r²SCAN run on Nb5Ni4P4 (No. 87), (001) surface plane, top layer Nb5Ni4P4, then Nb5Ni4P4 finished: surface energy = 2.53 J/m²
r²SCAN run on TeS0.125O1.875 (No. 92), randomly mixed alloy finished: mean nearest neighbour distances (Te–O) = 2.01 Å, mean nearest neighbour distances (Te–S) = 2.47 Å
r²SCAN run on Nb3Se4 (P63/m), (11-20) surface, ending in Se over Nb finished: work function = 4.99 eV
r²SCAN run on Y2B3C2 (No. 65), neutral vacant boron site (Va_B), 4j site at (0, 0.28, 0.5), B-rich conditions finished: unrelaxed formation energy = 3.48 eV
r²SCAN run on CrRh3 (Pm-3m), (100) surface, ending in CrRh over 2 Rh finished: work function = 4.72 eV
r2SCAN+rVV10 run on MgCdSn2As4 (No. 82), (001) surface plane, top layer a half layer of As, then CdSn, from the bulk band edges finished: ionization potential = 5.23 eV
r2SCAN with HSE06 band edges run on LiBO2 (No. 122), nitrogen dopant on an oxygen site (N_O) finished: unpaired electrons (charge +2) = 1, unpaired electrons (charge +1) = 0.00, unpaired electrons (charge 0) = 1, unpaired electrons (charge -1) = 0.00
r²SCAN run on MoRh0.5Ir0.5 (No. 51), randomly mixed alloy finished: formation energy = -0.27 eV per atom
HSE run on Fe2(SeO4)3 (No. 14), (001) surface plane, top layer O, then O and 2 O, from the bulk band edges finished: electron affinity = 6.08 eV
r2SCAN with HSE06 band edges run on Mg2HgS3 (No. 43), lithium dopant on a magnesium site (Li_Mg), at (0.0, 0.17, 0.5) on the 16b Wyckoff position finished: unpaired electrons (charge +1) = 0.00, unpaired electrons (charge 0) = 1, unpaired electrons (charge -1) = 0.00
r2SCAN+rVV10 with HSE06 band edges run on MgCd2Se2S (No. 36), vacant cadmium site (Va_Cd), at the defect's most favorable μ limit finished: formation energy with Fermi level in mid gap = 1.90 eV
r2SCAN+rVV10 with HSE06 band edges run on Cd5TeS4 (No. 119), tellurium antisite on the sulfur site (Te_S), 4f site at (0, 0.5, 0.64), at the chemical potential limit giving the lowest defect formation energy finished: formation energy with Fermi level in mid gap = 0.11 eV
r²SCAN run on Bi2Cu2O2TeSe (No. 99), (101) surface plane, top layer Se, then Cu finished: work function = 4.38 eV
r2SCAN+rVV10 run on LiBa2N (No. 137) finished: layer work function = 3.28 eV, layer net moment = 0.50 μB per formula unit, layer thickness between outermost nuclei = 6.70 Å, layer strain when freed = 1.2 %, layer spacing in the crystal = 7.98 Å, shortest contact between layers = 4.05 Å
r2SCAN+rVV10 with HSE06 band edges run on 1T-ZrS2 (No. 164), niobium dopant on a zirconium site (Nb_Zr) finished: zero phonon line (hole capture at charge 0) = 1.12 eV, relaxation energy (hole capture at charge 0) = 0.30 eV, mean phonon energy (hole capture at charge 0) = 35 meV, lower bound on the Huang Rhys factor (hole capture at charge 0) = 8.7, classical barrier to nonradiative capture (hole capture at charge 0) = 0.54 eV, emission peak if radiative (hole capture at charge 0) = 0.81 eV
r2SCAN+rVV10 run on Tl3SbS4 (No. 2), (1-10) surface plane, top layer Tl, then Tl and S, from the bulk band edges finished: ionization potential = 5.09 eV
r2SCAN+rVV10 run on SiS2 (No. 14) finished: calculated band gap = 3.36 eV
r²SCAN run on orthorhombic Ag3Sn, (001) surface plane, top layer AgSn, then 2 Ag finished: outer atoms move out from slab middle (Ag) = -0.21 Å, outer atoms move out from slab middle (Sn) = -0.04 Å
r²SCAN run on NiPd2Te2 (No. 72), aluminum dissolved at low concentration (remark: it replaces Te; with a chemical potential of -0.4 eV for the replaced atom) finished: heat of solution from its element = -1.02 eV
r2SCAN with HSE06 band edges run on CaMgSi (No. 62), lanthanum dopant on a calcium site (La_Ca), at the defect's most favorable μ limit finished: formation energy with Fermi level in mid gap = 0.20 eV
r²SCAN run on Zr2Ta3Ir (No. 194), (10-10) surface plane, top layer Zr2Ta, then 2 Ta finished: outer atoms move out from slab middle (Zr) = -0.23 Å, outer atoms move out from slab middle (Ta) = -0.10 Å
r²SCAN run on Au (No. 229), (100) surface plane, top layer a half layer of Au, then Au finished: tensile surface stress averaged over directions = 1.2 N/m
r2SCAN+rVV10 run on Tl2Sn2S3 (C2/c), (100) surface, ending in S over TlSn, from the bulk band edges finished: electron affinity = 3.89 eV
r2SCAN+rVV10 with HSE06 band edges run on Sr2GaAlSe5 (Cmc21), Li on Sr's site, site 4a at 0 0.12 0, in the growth that favours it most (remark: further charges may be stable) finished: formation energy with Fermi level at valence band top (charge +1) = 1.02 eV, formation energy with Fermi level at valence band top (charge 0) = 0.70 eV, formation energy with Fermi level at valence band top (charge -1) = 1.24 eV